First-principles data

Crystal & Symmetry & System & Functional & Remark & Substitutional energy [eV] \\
\hline
Bi3TeS2 & P-3m1 & Se substituting for S (6-fold site), 1 in 12 & LDA & doubtful: it includes the strain energy of another functional's geometry & 0.19 \\
Sc3ZrSn2N2 & P3m1 & Ti substituting for Zr, 1 in 4 & BEEF-vdW & doubtful: it includes the strain energy of another functional's geometry & 0.37 \\
MoFeRh$_{14}$ & No. 123 & Ni replacing Rh (site 2 of 5), on 1 of 28 sublattice sites & BEEF-vdW & doubtful: it includes the strain energy of another functional's geometry & -0.10 \\
YSc$_{2}$AlN$_{4}$ & No. 65 & Si replacing N (next to 1 Al, 4 Sc and 1 Y), on 1 of 16 sublattice sites & HSE06 & doubtful: it includes the strain energy of another functional's geometry & 7.32 \\
MgZn3S2Se2 & P3m1 & Ag substituting for Zn (site 4 of 6), 1 in 18 & PBEsol & - & 2.04 \\
AgAlS2 & P3m1 & Hg substituting for Ag, 1 in 9 & MACE-MPA-0 (machine-learned potential) & - & 0.49 \\
MnFePtNi$_{5}$ & No. 47 & Re replacing Mn, on 1 of 4 sublattice sites & r2SCAN & - & 1.64 \\
Rb2PbSnF6 & R3 & O substituting for F (next to 1 Sn), 1 in 24 & LDA & doubtful: it includes the strain energy of another functional's geometry & 2.09 \\
WFeIr$_{6}$ & No. 123 & Au replacing Ir (site 2 of 2), on 1 of 24 sublattice sites & SOGGA & doubtful: it includes the strain energy of another functional's geometry & 1.12 \\
Ti$_{3}$AuC & No. 221 & Mg replacing Ti, on 1 of 21 sublattice sites & r2SCAN & - & 1.28 \\
NaLaTl$_{2}$I$_{6}$ & No. 146 & Cd replacing Na, on 1 of 4 sublattice sites & PBEsol & - & 2.57 \\
Sc$_{2}$SeS & No. 194 & P replacing Se, on 1 of 8 sublattice sites & r2SCAN+rVV10+SOC & - & 0.37 \\
delta-Al$_{3}$Ni$_{2}$ & - & Pb replacing Al (11-fold site), on 1 of 18 sublattice sites & r2SCAN+SOC & - & 1.84 \\
Ba$_{5}$Au$_{2}$Ga & No. 69 & Ag replacing Au, on 1 of 8 sublattice sites & AM05 & doubtful: it includes the strain energy of another functional's geometry & 0.95 \\
plutonium trihydride (PuH$_{3}$) & No. 194 & Hf replacing Pu, on 1 of 6 sublattice sites & r2SCAN & - & 0.96 \\
MgV2O4 & Imma & Sb substituting for Mg, 1 in 4 & PBEsol & - & 6.25 \\
In$_{5}$Ga$_{3}$P$_{6}$Sb$_{2}$ & No. 42 & Mg replacing In (next to 4 P), on 1 of 10 sublattice sites & HSE06 & doubtful: it includes the strain energy of another functional's geometry & 0.19 \\
Mg2Mo3O8 & P63mc & Ag substituting for Mg (6-fold site), 1 in 4 & LDA & doubtful: it includes the strain energy of another functional's geometry & 5.52 \\
Ga$_{4}$Al$_{2}$P$_{3}$Sb$_{3}$ & No. 156 & Sn replacing Ga (site 4 of 4), on 1 of 12 sublattice sites & r2SCAN & doubtful & 1.02 \\
Sc$_{3}$Cu$_{2}$Ga$_{9}$ & No. 12 & Hf replacing Sc (next to 2 Cu and 10 Ga), on 1 of 6 sublattice sites & PET-OMat-S (machine-learned potential) & - & 0.75 \\
PtPd$_{3}$ & No. 187 & Cu replacing Pt, on 1 of 9 sublattice sites & r2SCAN & - & -0.15 \\
Rb$_{4}$PbBr$_{6}$ & No. 167 & In replacing Pb, on 1 of 4 sublattice sites & SevenNet-l3i5+D3(BJ) (machine-learned potential) & - & 0.32 \\
YCuAs$_{2}$ & No. 12 & Al replacing As (4-fold site), on 1 of 16 sublattice sites & PET-OMat-S (machine-learned potential) & doubtful: the cells may differ in a second way, such as a distortion that only some of them made, so their differences needn't come from the stated change & 1.71 \\
Ti4AuAsN2 & P-6m2 & Ge substituting for As, 1 in 4 & r2SCAN & - & 0.72 \\